We ran r²SCAN on Hf₂Cr₃Si in P6₃/mmc, hexagonal and found that its density of electronic states g(E) within roughly 0.4 eV on either side of the Fermi level is 0.867 states/eV per atom. We ran r2SCAN+SOC on BaSr₄Ca₄ in I4/mmm, tetragonal and found that its density of electronic states g(E) within roughly 0.4 eV on either side of the Fermi level is 1.202 states/eV per atom. We ran MS-PBEl on Y₅Ir₄Pd in P4/mmm, tetragonal and found that its density of electronic states g(E) within roughly 0.4 eV on either side of the Fermi level is 0.469 states/eV per atom. When FeCo6Al5 in C2/m is calculated with BEEF-vdW, the density of electronic states g(E) within roughly 0.4 eV on either side of the Fermi level is 0.461 states/eV per atom, the spin polarisation near the Fermi level is 21.52 % and the largest single-site spin moment (m_max) is 2.758 μ_B. When Ba₂MgAu₄Si₃ in P4̄m2, tetragonal is calculated with r²SCAN, the density of electronic states g(E) within roughly 0.4 eV on either side of the Fermi level is 0.395 states/eV per atom. When Ba₂SnBiO₆ in Fm3̄m, cubic is calculated with TM, the density of electronic states g(E) within roughly 0.4 eV on either side of the Fermi level is 0.105 states/eV per atom. We ran SG4 on CoRhZnB in P21 and found that its density of electronic states g(E) within roughly 0.4 eV on either side of the Fermi level is 0.642 states/eV per atom. We ran r2SCAN+rVV10 on TaSn₂ in I4/mcm, tetragonal and found that its density of electronic states g(E) within roughly 0.4 eV on either side of the Fermi level is 0.507 states/eV per atom. When the Mo_Ti⁰ defect in TiMoCN in P6₃mc, hexagonal (32-atom host supercell) is calculated with optB86b-vdW, the density of electronic states g(E) within roughly 0.4 eV on either side of the Fermi level is 0.638 states/eV per atom, the spin polarisation near the Fermi level is 1.32 %, the total spin magnetic moment of the cell is 3.401 μ_B and the largest single-site spin moment (m_max) is 0.444 μ_B. When the Be_Si defect in Hf₅Si₃ in P6₃/mcm, hexagonal (1 out of 12) is calculated with optPBE-vdW, the density of electronic states g(E) within roughly 0.4 eV on either side of the Fermi level is 0.513 states/eV per atom. We ran HSE on the In_Si defect in LaPdZn₂Si in Imm2, orthorhombic (20% In doping) and found that its density of electronic states g(E) within roughly 0.4 eV on either side of the Fermi level is 0.392 states/eV per atom. We ran GGA-PBEsol on the Sn_In defect in Pd₅InSe in P4/mmm, tetragonal (1 out of 4) and found that its density of electronic states g(E) within roughly 0.4 eV on either side of the Fermi level is 0.470 states/eV per atom. We ran BEEF-vdW on Y₃AuZn₂Ga₃ in P6̄2m, hexagonal and found that its density of electronic states g(E) within roughly 0.4 eV on either side of the Fermi level is 0.495 states/eV per atom. When Ta7Mo in C2/m is calculated with rev-vdW-DF2, the density of electronic states g(E) within roughly 0.4 eV on either side of the Fermi level is 1.200 states/eV per atom. We ran GGA-PBEsol on the Ca_Co defect in delafossite PdCoO₂ (1 out of 7) (remark: doubtful) and found that its density of electronic states g(E) within roughly 0.4 eV on either side of the Fermi level is 0.515 states/eV per atom. When neutral vanadium on the zinc site in V₂ZnN in R3̄m, rhombohedral (28-atom host supercell) is calculated with GGA-PBEsol, the density of electronic states g(E) within roughly 0.4 eV on either side of the Fermi level is 0.599 states/eV per atom.